DFT results

reduced-density amorphous InGaZnO₄ (ρ = 5.53 g cm⁻³), Zn atom (bonded to 4 O; 3.27 Å from the defect) at an O vacancy holding one H (charge -1; as H on metal; the missing O was bonded to 1 In and 2 Zn; nearest metals Zn at 1.2 Å, In at 1.9 Å, Zn at 2.1 Å, Ga at 3.1 Å and Zn at 3.7 Å); LAK on r2SCAN geometries (remark: such values missed their lab check; a learned potential made the glass; metals trap two of the electrons, and in HSE06 such forms are almost never as stable as charge +1; includes a lasting rearrangement of the glass); ⁶⁷Zn NMR quadrupolar coupling parameter C_Q: 32.6 MHz